DFT results

crystal	system	functional	remark	+2/+1 CTL relative to the Si₀.₅Ge₀.₅ VBM [eV]	+1/0 CTL relative to the Si₀.₅Ge₀.₅ VBM [eV]
Si vacancy near the interface of pseudomorphic Si₀.₅Ge₀.₅ on Si(001)	3.4 Å into the Si from interface 1, at a site bonded to 4 Si	HISS	one site in one model; one charge is only metastable; the same calculation in HSE06 missed its lab check	-0.34	-0.04